Simulation summary

Crystal & Symmetry & Method & Remark & Result \\
\hline
MnPt3Se8 & C2/m & rev-vdW-DF2 & - & heat of formation -0.38 eV per atom \\
BaGd2Se3 & P-3m1 & PET-OMat-S (machine-learned potential) & not the ground state; without LO-TO splitting & top zone-centre optical mode 167 cm⁻¹ \\